When mercury at the gold position in AgAuPd2Sn2 [P-3m1, no. 164] (1 in 6) is calculated with PBE, the near-Fermi-level density of states (DOS, window half-width ≈ 0.4 eV) is 0.300 states/eV per atom. When AlBN2 [Cm, no. 8] is calculated with PBEsol (remark: doubtful), the hole conductivity effective mass (directional harmonic mean) is 0.943 m0.